Calculated properties

When Ba2SrMg9 (R-3m) is calculated with DFT (r2SCAN), the optical absorption per unit volume of a small spherical particle in water between 400 and 700 nm is 22 μm²/μm³ and the optical absorption per unit volume of a small spherical particle in water between 700 and 1350 nm is 5.0 μm²/μm³.
We ran DFT (r2SCAN) on Au₇Pd₅ (C2/m, no. 12) and found that its optical absorption per unit volume of a small spherical particle in water between 400 and 700 nm is 20 μm²/μm³ and its optical absorption per unit volume of a small spherical particle in water between 700 and 1350 nm is 4.8 μm²/μm³.
We ran DFT (r2SCAN) on Mo₅B₃ (I4/mcm, no. 140) and found that its optical absorption per unit volume of a small spherical particle in water between 400 and 700 nm is 14 μm²/μm³ and its optical absorption per unit volume of a small spherical particle in water between 700 and 1350 nm is 3.5 μm²/μm³.
We ran r²SCAN+rVV10 on SnAuYTe₃ (Cmcm, no. 63) and found that its optical absorption per unit volume of a small spherical particle in water between 400 and 700 nm is 7.9 μm²/μm³ and its optical absorption per unit volume of a small spherical particle in water between 700 and 1350 nm is 1.3 μm²/μm³.
We ran DFT (r2SCAN) on PdZrHf₂ (P4/mmm, no. 123) and found that its optical absorption per unit volume of a small spherical particle in water between 400 and 700 nm is 17 μm²/μm³ and its optical absorption per unit volume of a small spherical particle in water between 700 and 1350 nm is 4.0 μm²/μm³.
We ran DFT (r2SCAN) on SrCaAg4 (Imm2) and found that its optical absorption per unit volume of a small spherical particle in water between 400 and 700 nm is 32 μm²/μm³ and its optical absorption per unit volume of a small spherical particle in water between 700 and 1350 nm is 6.4 μm²/μm³.
We ran DFT (r2SCAN) on Co₂ZrSc (P4/mmm, no. 123) and found that its optical absorption per unit volume of a small spherical particle in water between 400 and 700 nm is 10 μm²/μm³ and its optical absorption per unit volume of a small spherical particle in water between 700 and 1350 nm is 7.5 μm²/μm³.
When Nb4GaSb2 (I4/mcm) is calculated with DFT (r2SCAN), the optical absorption per unit volume of a small spherical particle in water between 400 and 700 nm is 12 μm²/μm³ and the optical absorption per unit volume of a small spherical particle in water between 700 and 1350 nm is 4.0 μm²/μm³.
When Mg2PdGa (P63/mmc) is calculated with DFT (r2SCAN), the optical absorption per unit volume of a small spherical particle in water between 400 and 700 nm is 18 μm²/μm³ and the optical absorption per unit volume of a small spherical particle in water between 700 and 1350 nm is 4.3 μm²/μm³.
We ran DFT (r2SCAN) on Heusler SnNi₂Lu (Fm3̄m, no. 225) and found that its optical absorption per unit volume of a small spherical particle in water between 400 and 700 nm is 20 μm²/μm³ and its optical absorption per unit volume of a small spherical particle in water between 700 and 1350 nm is 5.7 μm²/μm³.
We ran r²SCAN+rVV10 on Nb₃Bi₂Se₆ (P6₃/mcm, no. 193) and found that its optical absorption per unit volume of a small spherical particle in water between 400 and 700 nm is 11 μm²/μm³ and its optical absorption per unit volume of a small spherical particle in water between 700 and 1350 nm is 4.2 μm²/μm³.
When Ga₈Zn₂Cu (C2/m, no. 12) is calculated with DFT (r2SCAN), the optical absorption per unit volume of a small spherical particle in water between 400 and 700 nm is 6.2 μm²/μm³ and the optical absorption per unit volume of a small spherical particle in water between 700 and 1350 nm is 2.1 μm²/μm³.